Calculated properties

Q: What does PBE give for ordered PbZr0.5Hf0.5O3 in P4/mmm (6 GPa)?
A: The lattice constant a is 5.830 Å, the lattice constant c is 4.122 Å, the crystal density is 9.246 g/cm3, the mean nearest-neighbour distance is 2.228 Å, the shortest Hf–neighbor distance in the first coordination shell is 2.053 Å and the maximum first-shell bond length around hafnium is 2.061 Å.

Q: What does r2SCAN give for CuS in P42/mmc?
A: The density of states within about 0.2 eV of the Fermi energy is 0.392 states/eV per atom and the average Fermi velocity is 6.242 10⁵ m/s.

Q: What does AM05 give for Li2NbBiS6 in R-3?
A: The atomic volume is 21.4 Å³/atom.

Q: What does LAK give for Ti2VS2Se4 in P3m1?
A: The magnetic moment per atom is 0.12 Bohr magnetons per atom.

Q: What does SevenNet-0 (machine-learned potential) give for Ag2NiSn in Pmmn?
A: The formation enthalpy is 0.03 eV atom⁻¹.

Task: estimate the GLLB-SC result for CuPt-ordered In0.5Ga0.5P in R3m (+1.5% axial strain in the [0001] direction).
Answer: effective mass of electrons 0.11 mₑ
As measured, In0.5Ga0.5P (partially ordered, R3m) has an electron mass of 0.08 m_e (film, from linear shift of interface free-electron to acceptor line in GaAs/In0.5Ga0.5P heterostructure, magneto-photoluminescence).

Task: estimate the SevenNet-l3i5 (machine-learned potential) result for Cs2Zn3ZrF12 in R-3m (+1.2% biaxial strain parallel to (0001)).
Answer: strain energy E_s 1.391 meV per atom and average in-plane stress (σ_xx + σ_yy)/2 (tensile > 0) 1.033 GPa

Task: estimate the revTPSS result for NaLiNbO2 in P3m1.
Answer: density of states within about 0.2 eV of the Fermi energy 0.341 states/eV per atom

Task: estimate the LDA result for SnSi4C in P3m1 (remark: doubtful: it includes the strain energy of another functional's geometry).
Answer: formation enthalpy 0.49 eV atom⁻¹

Q: What does MACE-MPA-0 (machine-learned potential) give for ordered SrHf0.5Ti0.5O3 in C2/m?
A: The VRH shear modulus G is 76.58 GPa, the Hill Young's modulus E_H is 198.8 GPa, the polycrystalline Poisson's ratio ν (Hill average) is 0.298, the speed of sound (longitudinal, polycrystalline) is 6.490 km/s, the polycrystalline shear wave velocity is 3.482 km/s and the θ_D^el is 491.3 K.

Q: What does PBEsol give for TiAl (titanium monoaluminide) in P-6m2 (+1.6% biaxial strain parallel to (11-20))?
A: The lowest zone-center optical phonon frequency (negative if imaginary) is 160.6 cm⁻¹.

Task: estimate the PET-OMat-S (machine-learned potential) result for PtPdGeSi in Pmn2_1.
Answer: atomic volume 16.0 Å³/atom

Task: estimate the PET-MAD-S 1.6 (machine-learned potential) result for Sn3PbSi in R3m.
Answer: VRH shear modulus G 19.08 GPa, Hill Young's modulus E_H 49.82 GPa, C11 70.02 GPa, C12 30.17 GPa, C13 26.47 GPa and C33 77.70 GPa

Q: What does PBE give for SrBeTiPb2 in P4/nmm (remark: doubtful)?
A: The magnetic moment per atom is 0.31 Bohr magnetons per atom.

Task: estimate the r2SCAN result for Al2NP in P-6m2.
Answer: directionally averaged hole effective mass (harmonic mean) 1.196 mₑ

Q: What does MACE-MPA-0 (machine-learned potential) give for PbSrRu2O6 in Fm-3m?
A: The VRH shear modulus G is 49.56 GPa, the Hill Young's modulus E_H is 135.1 GPa, the C11 is 217.0 GPa, the C12 is 138.6 GPa, the C44 is 57.97 GPa and the polycrystalline Poisson's ratio ν (Hill average) is 0.363.

Q: What does PBE+D3(BJ) give for TaMoS4 in P-6m2?
A: The atomic volume is 18.0 Å³/atom.

Task: estimate the SevenNet-l3i5+D3(BJ) (machine-learned potential) result for Sc2CO5 in Imm2 (remark: without LO-TO splitting).
Answer: maximum zone-center phonon frequency (no LO-TO splitting) 1543 cm⁻¹

Q: What does PBEsol give for B2NSb in R3m?
A: The formation enthalpy is 0.69 eV atom⁻¹.

Q: What does PBEsol give for LaLuO3 (lanthanum lutetium oxide) in P2_1/m?
A: The lowest zone-center optical phonon frequency (negative if imaginary) is 77.34 cm⁻¹, the mean clamped-ion dielectric constant is 4.785 and the directionally averaged long-wavelength refractive index is 2.188.

Task: estimate the PBEsol result for NbRuCuAl in Pmmm (+2.4% biaxial strain parallel to (001)).
Answer: density of states within about 0.2 eV of the Fermi energy 0.551 states/eV per atom, average Fermi velocity 4.765 10⁵ m/s and strain energy E_s 19.10 meV per atom

Q: What does PBEsol give for Ni2AgSn in Fm-3m?
A: The density of states within about 0.2 eV of the Fermi energy is 0.591 states/eV per atom and the average Fermi velocity is 5.955 10⁵ m/s.

Q: What does rev-vdW-DF2 give for ordered W0.25Mo0.75O3 in Pm (strained +1.8% in shear between [100] and [001])?
A: The strain energy E_s is 0.506 meV per atom and the shear stress τ is 0.686 GPa.

Q: What does PET-OMAD-S+D3(BJ) (machine-learned potential) give for AuInCl4 in C2/m (remark: without LO-TO splitting)?
A: The maximum zone-center phonon frequency (no LO-TO splitting) is 276 cm⁻¹.

Q: What does PBE+D3(BJ) give for ordered Mg0.5Zn0.5O in P3m1?
A: The mean clamped-ion dielectric constant is 3.739 and the directionally averaged long-wavelength refractive index is 1.934.

Task: estimate the PBE result for a two-dimensional crystal of WTe2 (tungsten(IV) telluride).
Answer: E_vac − E_VBM 4.70 eV

Q: What does PBEsol+D3(BJ) give for AsI3 in R-3 (-0.8% uniaxial strain along [1-100]) (remark: doubtful)?
A: The directionally averaged hole effective mass (harmonic mean) is 1.100 mₑ.

Task: estimate the PET-MAD-S 1.6 (machine-learned potential) result for TaW3CN3 in P3m1.
Answer: VRH shear modulus G 143.0 GPa, Hill Young's modulus E_H 371.2 GPa, C11 491.3 GPa, C12 181.1 GPa, C13 195.8 GPa and C33 660.4 GPa

Q: What does HSE06@PBE give for LiTaTeO6 in Imma?
A: The calculated band gap E_g is 4.16 eV.

Task: estimate the PBEsol result for WAl in Imma.
Answer: density of states within about 0.2 eV of the Fermi energy 0.564 states/eV per atom

Task: estimate the MACE-MPA-0 (machine-learned potential) result for Co3Pt3Cu2 in R3m.
Answer: atomic volume 13.4 Å³/atom

Q: What does PBE+D3(BJ) give for Hf2VS6 in P-3m1?
A: The maximum spin magnetic moment on a single atom is 1.136 μ_B.